Simulation summary

According to r2SCAN on r2SCAN+rVV10 geometries, a surface Ir atom (bonded to 9 Ir, and to O of the adsorbate; level with the adsorbate-free surface's top heavy atom) beside intact adsorbed MeOH on Ir(111) (clean surface) (coverage 0.98 per nm²) has a ground-state q<sub>Bader</sub>(Ir) of 0.12 e and a final-state Bader charge of Ir, including the core-hole charge of -0.04 e.